{"formula": "aqueous C3H7NO2S", "case": "singlet, protonated at amine N and thiol S; ligand, in any protonation state: L-cysteinate", "xc": "ωB97M-V/SMD//B3LYP-D4 with 12 explicit outer waters", "mean total intrinsic atomic orbital charge on the outer waters [e]": -0.15}